Simulation summary

At the GGA-PBEsol level, InGaB2As3Sb in Cm, No. 8 shows a bulk modulus of 81 GPa. At the PET-OMat-S (machine-learned potential) level, Hf2Nb2C3N in Pmmm, No. 47 shows a bulk modulus of 260 GPa. According to SevenNet-0 (machine-learned potential), RbCsTe in P4/nmm has a bulk modulus of 6 GPa. According to GGA-PBEsol, Ni2AgSn2 in P3m1 has a bulk modulus of 125 GPa.